## SiMe3(OEt) adsorbed on bare TiN(100), coverage 0.86 per nm², intact
r2SCAN+rVV10 results
remark: this method missed its lab check
adsorption energy E_ads (negative = exothermic): -1.07 eV

## a-InGaZnO (In:Ga:Zn = 4:2:3), In atom (neighbours O at 2.06, 2.10, 2.11, 2.13 and 2.20 Å; nearest metal In at 3.13 Å; 5.08 Å from the defect) at an O vacancy (charge +1; the missing O was bonded to 1 In, 1 Ga and 1 Zn; nearest metals Ga at 1.9 Å, Zn at 2.3 Å, In at 2.6 Å, Zn at 3.0 Å and In at 3.5 Å)
LAK on r2SCAN geometries results
remark: not checked against measurements; a learned potential made the glass; it may ionize in a larger cell; the isotropic part lacks core polarization; this form is never the stable one in HSE06
isotropic hyperfine constant A_iso of ¹¹⁵In: 45.5 MHz
smallest-magnitude eigenvalue of the In-115 hyperfine matrix: 43.6 MHz
second-strongest principal hyperfine coupling to the indium-115 nucleus: 44.0 MHz
principal ¹¹⁵In hyperfine coupling constant of greatest magnitude: 49.0 MHz

## gaseous SiH(OEt)⁺, doublet, cation of: ethoxohydridosilicon
ωB97X-D3(BJ) results
q_Hirshfeld(Si): 0.79 e
net Hirshfeld charge on the single-atom hydrogen ligand of the central silicon: 0.05 e
net Hirshfeld charge on the ethoxide ligand: 0.16 e
Hirshfeld ρ_s(Si): 0.69
Hirshfeld spin density on the terminal H of the central Si atom: 0.17
Hirshfeld spin population of the ethoxide ligand: 0.14

## gaseous YCp2⁺, singlet, cation of: bis(cyclopentadienyl)yttrium
ωB97X-D3(BJ) results
q_Hirshfeld(Y): 0.88 e
Hirshfeld (stockholder) charge per cyclopentadienyl fragment: 0.06 e

## α-cristobalite SiO2(101) surface with 4.9 NH2/nm², band of the rock of NH2 bonded to Si (mixed with the Si-N stretch of NH2 bonded to Si; motion of the slab's own bonds; 8 modes per cell) at the reacting site before the step N-H* + HfCl4 → N-HfCl3* + HCl, 1.6 nm² cell
DFT-PBEsol results
remark: not checked against measurements; one of several forms of this termination; rough, from few k-points
integrated IR absorption intensity per cell, summed over both in-plane polarisations: 490 km/mol

## MoGe2 [Pnma], r2SCAN structure, axes b < a < c
LAK + Boltzmann transport with a constant mean free path results
remark: not checked against measurements
three-axis average of the transverse orbital MR at a field-mean free path product of 100 T nm: 3.5 %
three-axis average of the transverse orbital MR at a field-mean free path product of 1000 T nm: 110 %
longitudinal orbital magnetoresistance Δρ/ρ at Bℓ = 100 T nm, averaged over three axes: 1.3 %
longitudinal orbital magnetoresistance Δρ/ρ at Bℓ = 1000 T nm, averaged over three axes: 15 %

## F adatom on clean m-ZrO2(-111), coverage 0.75 per nm²
ωB97M-V//r2SCAN+rVV10 results
remark: not checked against measurements
adsorption energy E_ads (negative = exothermic): -2.97 eV
ΔE_ads relative to ½ F2(g): -2.15 eV

## tetragonal (P42/nmc) HfO2:Lu with Lu at a cation-site fraction of 6.25% and compensating V_O at an O-site fraction of 1.56%, stress-free, one quasi-random Hf30Lu2O63 cell
DFT-PBEsol results
remark: the same calculation in r2SCAN+rVV10 missed its lab check; functionals disagree widely
average low-frequency dielectric constant at constant strain: 60.1
minimum principal static dielectric constant (clamped, constant strain): 20.7
intermediate principal clamped static permittivity ε^S: 75.9
maximum principal value of the clamped static dielectric tensor (constant strain): 83.6

## β-Si3N4(0001) surface with 6.0 NH2 and 6.0 NH groups per nm², etch step (*N)SiF3 + H2O(g) + H2O(g) → *NH + H2O(g) + SiF3(OH)(g) (H2O breaking the last Si-N back bond, with a second H2O as the proton's relay; once the site has reacted with 2 HF; the site also has a dative bond), 1.50 nm² cell
transition-state theory on HSE06-D3(BJ)//r2SCAN+rVV10 results
remark: r2SCAN+rVV10 missed its lab check on barriers; a higher saddle may lie on the way; other bonds change too; the reference surface relaxed to a lower form
log10 of the rate constant (s⁻¹) from the adsorbed state at 25 °C: -6.7
log10 of the rate constant (s⁻¹) from the adsorbed state at 250 °C: 0.5
log10 of the rate constant (s⁻¹) from the adsorbed state at 600 °C: 4.2

## Yb in place of Ga at the 180° domain wall on (10-10) in wurtzite GaN, the zigzag inversion boundary IDB*, charge 0, one defect per 99 Å² of wall
r2SCAN on r2SCAN+rVV10 geometries results
remark: not checked against measurements
defect–domain-wall binding energy (positive = attractive): 0.100 eV
defect energy offset between the two domains, magnitude: 0.000 eV

## an O vacancy with added N near the interface of amorphous SiO2 on amorphous InGaZnO4 (model 2), 6.6 Å into the amorphous InGaZnO4 from interface 1
HISS results
remark: one site in one model; a metastable level in HSE06; the same calculation in HSE06 missed its lab check
0/-1 trap level above the valence band edge of amorphous InGaZnO4: 1.81 eV

## the gas-phase dissociation RuCp(SiH3)(CO)2 → Ru(SiH3)(CO)2 + Cp
ωB97M-V//ωB97X-D3(BJ) results
remark: not checked against measurements
bond strength (BDE, 0 K): 4.60 eV

## arsenic-doped silicon (Fd-3m) with a substitutional dopant concentration of 2.3×10²⁰ cm⁻³ (0.463 at.%), periodic array of neutral dopants, at the undoped r2SCAN lattice, no spin-orbit coupling
LAK on r2SCAN geometries results
remark: the same calculation in HSE06 missed its lab check
optical effective mass of the undoped host in the rigid-band approximation at the same electron concentration: 0.317 m_0
unscreened plasma frequency ħω_p (rigid-band model of the undoped host, same electron density): 0.999 eV

## amorphous InGaZnO4 generated with a cooling rate of 270 K/ps, O atom (bonded to 2 Ga and 2 Zn; 3.22 Å from the defect) at an O vacancy holding two H (charge +2; as one H on metal and a hydroxyl; the missing O was bonded to 3 Zn; nearest metals Zn at 1.8 Å, Zn at 2.2 Å, Zn at 2.5 Å, Zn at 3.2 Å and In at 3.7 Å)
DFT-r2SCAN results
remark: such values missed their lab check; a learned potential made the glass
oxygen-17 quadrupolar coupling C_Q: 3.68 MHz
electric field gradient asymmetry parameter: 0.72

## Al(CH3)2Cl* + IrCl(CO)3* → Al(CH3)2Cl2* + Ir(CO)3* step on the (110) surface of IrAl with mixed Al/Ir termination
r2SCAN+rVV10//rev-vdW-DF2 results
remark: this method puts whole depositions too far uphill
ΔE of reaction with adsorbates at infinite separation: -0.04 eV

## gaseous ZrFCl3, name: trichlorofluorozirconium
ωB97M-V//ωB97X-D3(BJ) results
energy of the relaxed cation relative to the cation at the neutral geometry: -0.70 eV
ΔE for anion relaxation from the neutral equilibrium structure: -0.68 eV

## an isolated pair of neutral He and Zr atoms, lowest electronic state found, head-on collision, by centre-of-mass energy
scalar-relativistic CCSD(T) results
remark: not checked against measurements
r_min at 1 eV: 1.731 Å
r_min at 3 eV: 1.454 Å
r_min at 10 eV: 1.178 Å
r_min at 30 eV: 0.913 Å
r_min at 100 eV: 0.642 Å
r_min at 300 eV: 0.4413 Å

## O_i point defect near the interface of a-Al2O3 on a-InGaZnO4, 0.5 Å into the amorphous InGaZnO4 from interface 1, bonded to 1 O at charge +2, bonded to 2 Ga + 1 Zn at charge -2
TASK results
remark: one site in one model; the glass itself may hold the carrier; the same calculation in HSE06 missed its lab check
+2/+1 trap level above the valence band edge of amorphous InGaZnO4: 0.52 eV
+1/0 trap level above the valence band edge of amorphous InGaZnO4: 0.64 eV

## interstitial H2 in a-InGaZnO with In:Ga:Zn = 1:2:1, Fermi level at the conduction band minimum, against H2 gas
HISS results
remark: a learned potential made the glass; not checked against measurements
site-to-site standard deviation of the formation energy E_f of undissociated H2 beside voids (charge 0): 0.09 eV

## bare Ru(0001) surface, surface Ru atom (bonded to H and 9 Ru; level with the adsorbate-free surface's top heavy atom; one of 2 alike) beside reacted PhSH (split into C6H5S (on Ru) and H (on Ru)), coverage 0.99 per nm²
r2SCAN ΔSCF on r2SCAN+rVV10 geometries results
remark: its lab check passed, but had no case like this; other products may be lower
BE(Ru 3d5/2) relative to the Fermi edge with single-line experimental calibration: 279.57 eV
Ru 3d5/2 binding energy shift relative to the substrate peak: -0.42 eV
initial-state part of BE(Ru 3d5/2) − BE(substrate Ru 3d5/2): -0.33 eV
final-state contribution to the Ru 3d5/2 core-level shift relative to the substrate peak: -0.09 eV

## the aqueous cleavage of the Si-C bond of SiF-CH2 at a corner of the cage Si4(CH2)6, whose other corners bear H (a cluster model of SiC) by water, 3 further explicit waters, in pure water, associative path
r2SCAN-D4/SMD//B3LYP-D4 results
remark: this method missed its lab check
ΔG‡ at 25 °C (maximum rise in G from the reactants or any prior minimum): 177.6 kJ mol⁻¹
per-bond log10 TST rate (rate in s⁻¹) in water alone at T = 25 °C: -18.3

## CF3* on Rh(111)
optB88-vdW//rev-vdW-DF2 results
remark: the same calculation in rev-vdW-DF2 missed its lab check
E_f [HF(g)/CH4(g)/H2(g) reference]: 1.96 eV

## bixbyite In2O3 [Ia-3], La on In's site, C2-symmetric In site, neutral
HSE06 (partly with r2SCAN force constants) + T-matrix and Boltzmann transport results
remark: the same calculation in r2SCAN missed its lab check
k_L (300 K, defect conc. 1e17 cm⁻³): 12.8 W m-1 K-1
phonon heat conductivity for 1 × 10¹⁸ defects per cubic centimetre at 300 K: 12.7 W m-1 K-1
lattice thermal conductivity κ_l (300 K, 1e19 defects/cm³): 12.6 W m-1 K-1
k_ph (300 K, defect conc. 1e20 cm⁻³): 11.5 W m-1 K-1
phononic thermal conductivity at 300 K with 1 × 10²¹ defects per cubic centimetre: 8.07 W m-1 K-1

## bare Ir(111), reaction C5H5* → C5H4* + H* (ligand's decomposition on a metal; following CpH → C5H5* + H), 1.02 nm² cell
r2SCAN+rVV10 results
forward reaction barrier, E_a,fwd: 1.20 eV
reverse activation energy: 0.39 eV

## gaseous GaMe3(OH2)⁻, doublet, in loosely held pieces, anion of: aquatrimethylgallium
ωB97X-D3(BJ) results
remark: the ion is at best metastable
zero-point energy E_ZP: 3.488 eV

## ordered Sc0.125Al0.875N [Cm, #8], hafnium substitutional on aluminum (HfAl), an ordered alloy, on the 2a site with 4 N neighbours at a mean 1.91 Å
DD-RSH-CAM results
remark: a lower state may be missing; this method missed its lab check on levels
no-phonon line energy for hole trapping by the defect in charge state 0: 5.29 eV
E_rel (h⁺ capture at q = 0): 0.99 eV
average vibrational quantum for hole capture by a center of charge 0: 72 meV
lower bound on the Huang–Rhys factor S for hole capture in charge state 0: 13.8
classical hole capture barrier from the configuration coordinate diagram (initial charge 0): 4.67 eV
vertical emission energy for radiative hole capture by the 0 state: 4.30 eV

## Ge(OEt)4 adsorbed on bare Cu(111), coverage 0.67 per nm², intact
vdW-DF2 results
remark: the same calculation in r2SCAN+rVV10 missed its lab check; at best metastable, as a reacted form is lower in r2SCAN+rVV10
adsorption energy E_ads (negative = exothermic): -0.89 eV

## clean molybdenum (110) surface, ordered monolayer of the carboxylic acid C19H38O2 (R-COOH → RCOO* + ½ H2, R = octadecyl), 4.77 molecules per nm², 1 per cell
rev-vdW-DF2 results
remark: this kind of calculation missed its lab check; such tilts were far too large; a carboxylate has bent over, and binds through its carbon too
tail tilt angle θ from the surface normal: 35 deg

## Ga-Zn-O in the amorphous phase (Ga:Zn at. ratio 5:1), Ga atom (neighbours O at 1.89, 1.91, 1.92, 1.93 and 2.13 Å; nearest metal Zn at 2.78 Å; 4.65 Å from the defect) at an O vacancy (charge +1; the missing O was bonded to 3 Ga; nearest metals Ga at 1.8 Å, Ga at 2.0 Å, Ga at 2.3 Å, Ga at 3.2 Å and Ga at 3.7 Å)
HSE06 on r2SCAN geometries results
remark: not checked against measurements; a learned potential made the glass; this method's Ga and In couplings were 30 to 70% too small in two measured radicals; the isotropic part lacks core polarization; this form is never the stable one in HSE06
⁶⁹Ga isotropic hyperfine coupling constant: 55.4 MHz
principal value of A(⁶⁹Ga) with the smallest magnitude: 52.8 MHz
⁶⁹Ga hyperfine coupling A_yy (intermediate-magnitude principal value): 52.9 MHz
largest-magnitude principal value of the ⁶⁹Ga hyperfine tensor: 60.5 MHz

## w-aluminium nitride, vacant aluminum site (VAl), charge -1, spin 1, about Cs symmetry, nucleus: N with 4 Al at 1.88 to 1.90 Å, 2.91 Å from the atom with the most spin, mean of 2 alike
DD-PBE0 on HSE06 geometries results
isotropic hyperfine parameter A_iso of ¹⁴N: 1.69 MHz
¹⁴N anisotropic hyperfine constant b (A∥ = a + 2b): 1.06 MHz
¹⁴N quadrupole coupling constant e²qQ/h: -0.06 MHz
Voronoi spin population of the atom: 0.035 electrons

## In-Zn-O in the amorphous phase (In:Zn at. ratio 1:3), O atom (of a hydroxyl; neighbours Zn at 1.96 Å (which has 4 O), In at 2.13 Å (6 O); H at 0.966 Å; 0.97 Å from the defect) at interstitial H (charge -1; as a hydroxyl; nearest metals Zn at 2.4 Å, In at 2.5 Å, Zn at 2.6 Å, In at 2.6 Å and Zn at 2.8 Å)
DFT-r2SCAN results
remark: not checked against measurements; a learned potential made the glass; metals trap two of the electrons, and in HSE06 such forms are almost never as stable as charge +1; includes a lasting rearrangement of the glass; without the cell's charged background, about 0.2 eV higher per unit of positive charge; with the core hole its sign may differ
initial-state O 1s binding energy relative to the average for oxygen in the defect-free film: 0.39 eV
defect-induced initial-state shift in the O 1s binding energy of the same atom: 1.05 eV

## aq. reaction producing H2O + Si(SiH3)3(OSiH2OH) from H2O2 + Si(SiH3)3(SiH2OH), undissociated molecules at 1 mol/L in pure water, no explicit solvent
LC-ωPBE-D3(BJ)/SMD//B3LYP-D4 results
remark: checked against only a few measurements
free-energy change ΔG from reactants to products at 25 °C: -486.9 kJ mol⁻¹